Computed values

| compound | symmetry | system | method | remark | result |
|---|---|---|---|---|---|
| OH-terminated α-cristobalite SiO2(101) with 4.9 single Si-OH groups per nm² | - | band of the Si-O stretch of OH bonded to Si (one mode per cell) at the reacting site after the step Hf-O-H* + Hf(NMe2)4 → Hf-O-Hf(NMe2)3* + HNMe2 (earlier: HfCl4 binds at O-H and loses Cl as HCl, then H2O replaces the grafted group's Cl with OH, releasing HCl (three times)), 1.6 nm² cell | r2SCAN+rVV10 | the product may have lower forms | mean internuclear distance r of the bonds taking part in the stretch 1.603 angstrom; k_∥ (Cartesian, interatomic, along the bond) 29.3 eV/Å² |
| Mo3Al | Pm-3n | vacancy-mediated Be diffusion, starting from Be on Mo's site and a vacancy of Mo, whose lowest pair has Be moved to Al's site | r2SCAN meta-GGA | not checked against measurements; the host rearranges differently round the pair and the lone vacancy | solute–vacancy binding energy (positive = attractive) 0.72 eV |